| Compound | Case | Method | Remark | Result |
|---|---|---|---|---|
| host-network oxygen near the interface of a-In3GaZn2O8 covered by a-Al2O3 | 5.2 Å into the amorphous Al2O3 from interface 1, total charge +1, reaction: O-H → H on another O, sought towards the channel's middle | HISS | one path at one site in one model; not checked against measurements | forward barrier 0.52 eV; reverse barrier 0.75 eV; reaction energy (final less initial state) -0.23 eV |
| gaseous BH2(NMe3) | name: dihydrido(trimethylamine)boron | ωB97M-V//ωB97X-D3(BJ) | - | change in the cation's energy on relaxing from the neutral's geometry -0.61 eV |
| the 180° domain wall on (21-30) in wurtzite Al0.796Sc0.204N | an IDB* with a kink every 2½ cells, whose step moves those kinks, one random arrangement of 216 sites | r2SCAN+rVV10 | - | mean bond length of Al (inside a domain) 1.903 Å; mean bond length of Sc (inside a domain) 2.060 Å; mean bond length of Al (at the wall) 1.900 Å; mean bond length of Sc (at the wall) 2.059 Å |
| short-circuited Ir/o-Hf0.5Zr0.5O2/Ir heterostructure (polar Pca2_1 phase, all layers (001)-oriented) | 8 cation layers, ordered cation arrangement, fcc iridium pseudomorphic to the film, single ferroelectric domain, abrupt junctions, P relative to centrosymmetric cubic fluorite | LDA on r2SCAN+rVV10 geometries | the same calculation in r2SCAN+rVV10 missed its lab check; the electrode is strained by up to 7.4%; an electrode reconstructed; includes any change in the interface's bonding | change in the electron barrier on polarization switching (pointing away from the electrode minus toward it) -0.43 eV |
| aqueous cleavage of the Si-N bond of Si(OH)2-NH in the ring Si(OH)2NH(SiH2NH) (a cluster model of silicon nitride) by water | associative route in pure H₂O, 3 explicit waters in addition to the reactants | DLPNO-CCSD(T)/CBS//B3LYP-D4 plus ωB97M-V/SMD solvation | this method missed its lab check; ωB97M-V's Si-N barriers are far below those from measured etch rates | Gibbs energy barrier at 25 °C (largest rise from the reactants or any minimum reached first) 50.4 kJ/mol; log10 of the Eyring rate per bond in s⁻¹ (25 °C, in pure water) 4.0 |
| bulk solid Fe(PH3)(CO)4 | molecular crystal, space group Cc, 2 formula units per primitive cell | PBE0-D4//rev-vdW-DF2 | the same calculation in rev-vdW-DF2 missed its lab check on differences between like compounds; melting and decomposition are ignored; this method overstates metal-organics' vapor pressures, on average over tenfold | log10 of the vapor pressure in Pa (-50 °C) -1.9; log10 of the vapor pressure in Pa (0 °C) 1.3; log10 of the vapor pressure in Pa (25 °C) 2.5; log10 of the vapor pressure in Pa (50 °C) 3.5; sublimation temperature at a vapor pressure of 1 Torr 289 K |
| interstitial O2 molecule in 5:1:6 amorphous In-Ga-Zn oxide (ratio In:Ga:Zn) | charge 0, as a triplet O2 molecule, with O bonded to Zn at 2.27 Å, and O bonded to no metal | r2SCAN | a learned potential made the glass | O-O bond length 1.232 Å; highest harmonic wavenumber of the defect's atoms, with the host held 1377 cm-1; mean Bader charge of that O -0.12 e |
| Al-doped wurtzite Zn0.67Mg0.33O with Al on 4.17% of cation sites and charge-compensating vacancies on 2.08% of cation sites | zero stress, one Zn29Mg16Al2O48 special quasirandom structure (SQS), single-domain | PBEsol | not checked against measurements | piezoelectric constant e33 1.42 C/m²; piezoelectric constant e31 -0.63 C/m²; piezoelectric constant e15 -0.45 C/m²; piezoelectric constant e31,f of a clamped film -1.40 C/m² |